MACE-MPA-0+D3(BJ) (machine-learned potential) gives Ge2PbSiN4O2 (P1) (remark: doubtful: the cell and its end members may not have kept one structure) a ΔE_mix vs. Cm GeSiN₂O and Cm GePbN₂O of -3.892 meV per atom.